Computed values

HSE06 hybrid DFT gives Sb_N in beta-silicon nitride (most favourable atomic arrangement for each defect charge) (remark: not checked against measurements) a transition level above valence band (0/-2) of 4.71 eV, a pressure coefficient of the transition level's height above the valence band (0/-2) of -4 meV/GPa and a pressure coefficient of the transition level's depth below the conduction band (0/-2) of 17 meV/GPa. r²SCAN + transition-state theory with r²SCAN vibrations gives TiSi (Pnma) (stoichiometric crystal) (remark: this method missed its lab check on diffusion in compounds; leaves out a mechanism that could be faster; a lower path may exist) a Arrhenius activation energy at 300 °C of the net-transport (not tracer) diffusivity of whole formula units (along c) of 5.85 eV, a log10 of the net-transport (not tracer) diffusivity of whole formula units in cm²/s at 100 °C (along c) of -77.5, a log10 of the net-transport (not tracer) diffusivity of whole formula units in cm²/s at 300 °C (along c) of -50.0, a log10 of the net-transport (not tracer) diffusivity of whole formula units in cm²/s at 400 °C (along c) of -42.4, a prefactor of the net-transport (not tracer) diffusivity of whole formula units (along c) of 30 cm²/s and an activation volume of the net-transport (not tracer) diffusivity of whole formula units (along c) of 1.56 atomic volumes. PBEsol on rescaled r²SCAN geometries predicts that Vac_Os⁰ in OsAl (Pm3̄m) (with pure osmium as the reservoir for the removed atom) (remark: not checked against measurements) has a formation energy of 1.43 eV. HSE06 (relaxed in HSE06) predicts that N on O's site in amorphous In-Ga-Zn oxide (In:Ga:Zn = 3:1:2) (at an O site originally bonded to In at 2.07 Å, In at 2.13 Å, In at 2.15 Å) (remark: a learned potential made the glass; not checked against measurements, and a related check on crystals missed; the RPA puts such levels lower in energy; one site in one model; includes a lasting rearrangement of the glass) has a transition level below conduction band (+1/-1) of 0.12 eV. r²SCAN+rVV10 gives trimethylsiloxy-functionalized α-cristobalite SiO₂(101) (2.4 OSiMe3 and 2.4 OH per nm²) with adsorbed HCHO (intact molecule, surface coverage 0.61 nm^-2) (remark: not checked against measurements; distant slab atoms move, so it may depend on the cell's size; one of several forms of this termination; at best metastable, as a reacted form is lower in r2SCAN+rVV10) an adsorption energy (negative if bound) of -0.60 eV. r²SCAN+rVV10 on rescaled rev-vdW-DF2 geometries predicts that the CoAl(110) slab with one Sb atom substituted at the Co site 0.2 Å below its Al/Co-terminated surface (Sb moves off-site on relaxation) (remark: the same calculation in rev-vdW-DF2 missed its lab check on pure metals; the slab may have a lower magnetic state) has a substitution energy (Sb taken from gaseous SbH3 minus 3/2 H2, Co returned to ferromagnetic solid Co) of -1.66 eV and a segregation energy (from the like site 4.1 Å deep, negative if this site is favored) of -5.15 eV. ωB97M-V/C-PCM//B3LYP-D4 with no outer waters and a literature proton hydration energy predicts that the aqueous hydrolysis step [OsO₄(OH)]⁻ + H₂O → [OsO₄(OH)₂]²⁻ + H⁺ (remark: the same calculation in ωB97M-V/SMD missed its lab check) has a pKa at 25 °C of 25.7. PBE0-D3(BJ)//ωB97X-D3(BJ) gives the reaction TiHF₃(g) + e⁻ → TiHF₂⁺(g) + F(g) + 2e⁻ (remark: not checked against measurements) a thermochemical threshold energy at 0 K of 14.80 eV. r2SCAN meta-GGA predicts that an O atom (bonded to 1 In, 2 Ga and 1 Zn; to 1 In and 2 Ga without the defect; 3.03 Å from the defect) at an O vacancy (charge +2; the missing O was bonded to 1 In and 2 Ga; nearest metals In at 2.5 Å, Ga at 2.6 Å, Ga at 2.8 Å, Zn at 3.3 Å and Zn at 3.3 Å) in amorphous InGaZnO4 of low density (4.75 g/cm³) (remark: such values missed their lab check; a learned potential made the glass) has a quadrupole coupling C_Q of ¹⁷O of -3.89 MHz and a field-gradient asymmetry η of 0.78. r²SCAN-D4//ωB97X-D3(BJ) gives the gas-phase dissociative electron attachment e⁻ + SiF3(NMe2) → SiF2(NMe2)⁻ + F (remark: not checked against measurements) a thermochemical threshold energy at 0 K of 5.24 eV. ωB97M-V//ωB97X-D3(BJ) gives the gas-phase dissociation InH(OtBu)⁻ → In(OtBu)⁻ + H (remark: not checked against measurements) a dissociation energy at 0 K of 2.65 eV. a collision-limit estimate on PBE0-D3(BJ) predicts that the gas-phase reaction PH2(iPr) → PH2 + iPr (remark: not checked against measurements) has a log10 of an upper bound on the high-pressure rate constant in s⁻¹ (200 °C) of -10.7, a log10 of an upper bound on the high-pressure rate constant in s⁻¹ (300 °C) of -5.6 and a log10 of an upper bound on the high-pressure rate constant in s⁻¹ (400 °C) of -2.0. transition-state theory on HSE06-D3(BJ)//r²SCAN+rVV10 gives the etch step (*Si)SiCl3 + HCl(g) → *SiH + SiCl4(g) (HCl breaking the last Si-Si back bond) on Si(111) with one H on each top Si atom (surface unit cell of 1.15 nm²) (remark: r2SCAN+rVV10 missed its lab check on barriers) a log10 of the rate of crossing the barrier in s⁻¹ (from the gas at 1 Torr, per free site, 25 °C) of -31.0, a log10 of the rate of crossing the barrier in s⁻¹ (from the gas at 1 Torr, per free site, 250 °C) of -16.6, a log10 of the rate of crossing the barrier in s⁻¹ (from the gas at 1 Torr, per free site, 600 °C) of -8.8, a log10 of the rate constant of crossing the barrier in s⁻¹ (from the adsorbed state, 25 °C) of -25.5 and a log10 of the rate constant of crossing the barrier in s⁻¹ (from the adsorbed state, 250 °C) of -9.7. r²SCAN+rVV10 on rescaled rev-vdW-DF2 geometries predicts that one Mo dopant at a first-layer Pt lattice site of the Pt(111) slab (remark: the same calculation in rev-vdW-DF2 missed its lab check on pure metals) has a substitution energy (Mo taken from solid Mo, Pt returned to solid Pt) of -0.84 eV and a segregation energy (from the like site 4.6 Å deep, negative if this site is favored) of 1.05 eV. RPBE//rev-vdW-DF2 gives CHNH₂_ad → NH₂_ad + CH_ad on NiSi(010) (Ni/Si-term., b < a < c) (remark: not checked against measurements) a reaction energy (each species adsorbed separately) of -0.48 eV. r²SCAN with half a core hole predicts that an O atom (of a hydroxyl; neighbours Ga at 1.89 Å (which has 4 O), Zn at 2.10 Å (4 O); H at 0.970 Å; 0.97 Å from the defect) at interstitial H (charge +1; as a hydroxyl; nearest metals Ga at 2.3 Å, Zn at 2.4 Å, Ga at 3.3 Å, Zn at 3.3 Å and Zn at 3.4 Å) in amorphous oxide with a metal composition of In:Ga:Zn = 1:3:2 (convolved with a 1 eV broadening function, energies calibrated on the observed peak of ZnO) (remark: not checked against measurements; a learned potential made the glass) has a peak cross-section of the O K-edge absorption (1st of 2 peaks) of 1.63 Mb and a peak cross-section of the O K-edge absorption (2nd of 2 peaks) of 0.65 Mb.